DFT results

crystal	space group	case	method	remark	result
monoclinic HfO2	P21/c	C on O's site next to Mg on Hf's site, charge 0, spin 1, on the O site with 3 Hf at a mean 2.08 Å, about C1 symmetry, nucleus: Mg with 6 O at 1.99 to 2.31 Å and 1 C at 2.36 Å, part of the defect, 2.36 Å from the atom with the most spin	PBEsol on HSE06 geometries	the ground state is unsure	site spin magnetisation (Voronoi-cell integration) 0.027 electrons
4H-SiC	P63mc	vanadium (V, which isn't a vacancy) on Si's site next to interstitial H, 4H polytype, charge -1, spin 1/2, on the hexagonal site of Si, about Cs symmetry, nucleus: Si with 4 C at 1.85 to 1.89 Å, 3.09 Å from the atom with the most spin, mean of 2 alike	DD-PBE0 on HSE06 geometries	a mean over unlike nuclei or directions	site spin magnetisation (Voronoi-cell integration) 0.005 electrons
zinc-blende GaP	F-43m, No. 216	point defect Zr_Ga, charge -1, spin 1, about Td symmetry, nucleus: Ga with 4 P at 2.36 Å, 6.69 Å from the atom with the most spin, mean of 12 alike	PBEsol on HSE06 geometries	a mean over unlike nuclei or directions	site spin magnetisation (Voronoi-cell integration) 0.002 electrons
ordered Hf0.5Zr0.5O2	Pc, No. 7	V_Zr-W_Hf pair, polar orthorhombic phase, Hf and Zr in alternate (001) planes, charge -1, spin 1/2, about C1 symmetry, nucleus: Hf with 7 O at 2.01 to 2.29 Å, 2.12 Å from the atom with the most spin	DD-PBE0 on HSE06 geometries	this charge is never the stable one	site spin magnetisation (Voronoi-cell integration) -0.009 electrons
InGaZnO4	P2/m, No. 10	point defect Co_Ga, Ga and Zn ordered in rows, charge -1, spin 3/2, about Cs symmetry, nucleus: Zn with 4 O at 1.94 to 2.01 Å, 3.31 Å from the atom with the most spin, mean of 2 alike	DD-PBE0 on HSE06 geometries	-	site spin magnetisation (Voronoi-cell integration) 0.003 electrons
hexagonal La2O3	-	H_i-Zr_La pair, charge +1, spin 1/2, about C1 symmetry, nucleus: La with 7 O at 2.33 to 2.87 Å and 1 H at 2.69 Å, 2.69 Å from the atom with the most spin	DFT-HSE06	this charge is never the stable one	site spin magnetisation (Voronoi-cell integration) 0.031 electrons; s contribution to the site's PAW-sphere spin magnetisation 0.001 electrons; p-orbital spin population in the atom's PAW sphere 0.003 electrons; atomic d spin population ρ_d (PAW sphere) 0.014 electrons; N_f↑ − N_f↓ in the atom's PAW sphere 0.005 electrons
diamond-cubic Ge	Fd-3m	Pt on Ge's site, at the measured lattice, charge +1, spin 1/2, about C3v symmetry, nucleus: Ge with 4 Ge at 2.45 Å, 6.14 Å from the atom with the most spin, mean of 3 alike	DD-PBE0 on HSE06 geometries	sensitive to the k-mesh	site spin magnetisation (Voronoi-cell integration) 0.025 electrons
α-quartz SiO2	-	Li_i-Zr_Si pair, charge 0, spin 1/2, about C2 symmetry, nucleus: Zr with 4 O at 1.95 to 2.08 Å, part of the defect and with the most spin	DFT-HSE06	-	site spin magnetisation (Voronoi-cell integration) 0.694 electrons; s contribution to the site's PAW-sphere spin magnetisation 0.093 electrons; p-orbital spin population in the atom's PAW sphere -0.003 electrons; atomic d spin population ρ_d (PAW sphere) 0.445 electrons; N_f↑ − N_f↓ in the atom's PAW sphere 0.001 electrons
zinc-blende InP	F-43m, No. 216	V_In-Si_In pair, charge -1, spin 1/2, about C1 symmetry, nucleus: P with 4 In at 2.56 to 2.57 Å, 4.09 Å from the atom with the most spin	DD-PBE0 on HSE06 geometries	-	site spin magnetisation (Voronoi-cell integration) 0.044 electrons
HfSiO4	I41/amd	Al on Si's site next to Si on Hf's site, charge -2, spin 1/2, about C1 symmetry, nucleus: Si with 3 O at 1.67 to 1.77 Å, part of the defect and with the most spin	PBEsol on HSE06 geometries	-	site spin magnetisation (Voronoi-cell integration) 0.587 electrons
monoclinic ZrO2	P2_1/c, No. 14	Ti_Zr-C_O pair, charge -1, spin 1/2, on the O site with 4 Zr at a mean 2.21 Å, about C1 symmetry, nucleus: C with 1 Ti at 1.99 Å and 3 Zr at 2.26 to 2.35 Å, part of the defect and with the most spin	r²SCAN on HSE06 geometries	this charge is never the stable one	site spin magnetisation (Voronoi-cell integration) 0.692 electrons
BN	F-43m	Cr on B's site, charge 0, spin 3/2, about C2v symmetry, nucleus: Cr with 4 N at 1.81 to 1.82 Å, part of the defect and with the most spin	DD-PBE0 on HSE06 geometries	-	site spin magnetisation (Voronoi-cell integration) 2.641 electrons
rutile SnO2	P42/mnm	W on Sn's site, charge +1, spin 1/2, about D2h symmetry, nucleus: Sn with 6 O at 2.06 to 2.11 Å, 3.73 Å from the atom with the most spin, mean of 4 alike	r²SCAN on HSE06 geometries	sensitive to the k-mesh	site spin magnetisation (Voronoi-cell integration) 0.005 electrons
α-Al2O3	R-3c	F on O's site next to N on O's site, charge +1, spin 1/2, about C1 symmetry, nucleus: F with 3 Al at 1.89 to 2.16 Å, part of the defect, 2.66 Å from the atom with the most spin	PBEsol on HSE06 geometries	-	site spin magnetisation (Voronoi-cell integration) -0.001 electrons
sinoite (Si2N2O)	-	O_N-Al_Si pair, charge +1, spin 1/2, about C1 symmetry, nucleus: Si with 1 O at 1.61 Å and 3 N at 1.70 to 1.78 Å, 1.78 Å from the atom with the most spin	PBEsol on HSE06 geometries	-	site spin magnetisation (Voronoi-cell integration) -0.001 electrons
diamond cubic Si	-	Te_Si-Ge_Si pair, charge +1, spin 1/2, about C3v symmetry, nucleus: Si with 4 Si at 2.36 Å, 4.47 Å from the atom with the most spin, mean of 3 alike	DD-PBE0 on HSE06 geometries	probably depends on the cell's size; sensitive to the k-mesh	site spin magnetisation (Voronoi-cell integration) 0.002 electrons
ZB GaAs	-	Be_Ga-As_Ga pair, charge 0, spin 1/2, about Cs symmetry, nucleus: Ga with 4 As at 2.45 to 2.46 Å, 10.14 Å from the atom with the most spin	DD-PBE0 on HSE06 geometries	-	site spin magnetisation (Voronoi-cell integration) 0.010 electrons
beta-Ga2O3	C2/m	Rh on Ga's site, charge +1, spin 1/2, on the Ga site with 6 O at a mean 2.00 Å, about Cs symmetry, nucleus: Ga with 4 O at 1.82 to 1.88 Å, 3.36 Å from the atom with the most spin, mean of 2 alike	PBEsol on HSE06 geometries	-	site spin magnetisation (Voronoi-cell integration) 0.000 electrons
w-AlN	-	point defect Mo_Al, charge -1, spin 2, about C1 symmetry, nucleus: Mo with 4 N at 2.11 to 2.18 Å, part of the defect and with the most spin	DD-PBE0 on HSE06 geometries	-	site spin magnetisation (Voronoi-cell integration) 2.859 electrons
cubic Y2O3	-	V_Y-Zr_Y pair, charge -1, spin 1/2, on the Y site with 6 O at a mean 2.28 Å and the Y site with 6 O at a mean 2.28 Å, about C1 symmetry, nucleus: Y with 6 O at 2.23 to 2.32 Å, 2.3 Å from the atom with the most spin	PBEsol on HSE06 geometries	this charge is never the stable one	site spin magnetisation (Voronoi-cell integration) -0.007 electrons
α-GaN	-	N_i-Si_Ga pair, charge +1, spin 1/2, about Cs symmetry, nucleus: Si with 4 N at 1.69 to 1.78 Å, part of the defect, 2.61 Å from the atom with the most spin	r²SCAN on HSE06 geometries	-	site spin magnetisation (Voronoi-cell integration) 0.031 electrons
zircon (ZrSiO4)	-	Y_Zr-La_Zr pair, charge 0, spin 1, about C1 symmetry, nucleus: Y with 8 O at 2.20 to 2.62 Å, part of the defect, 6.04 Å from the atom with the most spin	DFT-HSE06	the defect's images may have set the spin's place	site spin magnetisation (Voronoi-cell integration) -0.004 electrons; s contribution to the site's PAW-sphere spin magnetisation -0.002 electrons; atomic d spin population ρ_d (PAW sphere) -0.005 electrons; N_f↑ − N_f↓ in the atom's PAW sphere 0.002 electrons
zinc-blende Si0.5Ge0.5	-	P_Si-P_Ge pair, an ordered alloy, charge +1, spin 1/2, about C3v symmetry, nucleus: P with 3 Ge at 2.38 Å and 1 P at 2.68 Å, part of the defect and with the most spin	r²SCAN on HSE06 geometries	-	site spin magnetisation (Voronoi-cell integration) 0.304 electrons
C	Fd-3m	Mo on C's site, charge +1, spin 1/2, about C2v symmetry, nucleus: Mo with 12 C at 1.85 to 2.57 Å, part of the defect and with the most spin	DD-PBE0 on HSE06 geometries	-	site spin magnetisation (Voronoi-cell integration) 0.750 electrons
bixbyite In2O3	-	Ga_In-C_O pair, charge +3, spin 1/2, on the In site with 6 O at a mean 2.19 Å, about C1 symmetry, nucleus: C with 2 O at 1.27 Å and 1 Ga at 1.91 Å, part of the defect, 4.35 Å from the atom with the most spin	r²SCAN on HSE06 geometries	probably depends on the cell's size	site spin magnetisation (Voronoi-cell integration) 0.025 electrons